Crystal & Symmetry & Case & Functional & Energy of formation [eV/atom] & experiment \\
\hline
monoclinic MnGeI$_{4}$ & #12 & - & r2SCAN+rVV10 & -0.56 & - \\
orthorhombic Ti$_{3}$Ba$_{3}$O$_{8}$ & #63 & NSP calculation & DFT-r2SCAN & -3.24 & - \\
orthorhombic AgZr$_{3}$N & #63 & - & DFT-r2SCAN & -0.89 & - \\
Mg5Ag3 & Im-3m & - & DFT-r2SCAN & -0.14 & - \\
triclinic Al$_{31}$GaC$_{16}$Se$_{8}$S$_{8}$ & #1 & - & r2SCANh & -0.65 & - \\
orthorhombic GaPd$_{3}$Li$_{4}$ & #71 & - & DFT-r2SCAN & -0.47 & - \\
monoclinic Au$_{2}$Pd & #12 & - & r2SCAN+rVV10 & -0.10 & - \\
tetragonal ZnCdSi$_{2}$Sb$_{4}$ & #82 & - & DFT-r2SCAN & 0.00 & - \\
orthorhombic NbSe$_{2}$ & #59 & - & r2SCAN+rVV10 & -0.99 & - \\
rhombohedral Zr$_{4}$BN$_{3}$ & #166 & - & r2SCAN+rVV10 & -1.66 & - \\
cubic Mg$_{3}$As$_{2}$ & #206 & - & r2SCAN+rVV10 & -0.78 & formation enthalpy -421 kJ/mol, or -0.873 eV/atom (cubic) \\
rhombohedral Hf$_{4}$N$_{3}$ & #160 & - & DFT-PBEsol & -1.62 & - \\